Crystal  System  Method  Remark  Mixing energy relative to isostructural WTe2 and WSe2 sheets [meV atom⁻¹]
ordered WTe1.25Se0.75  2D sheet  PET-OMAD-S+D3(BJ) (machine-learned potential)  doubtful: the cell and its end members may not have kept one structure  6.941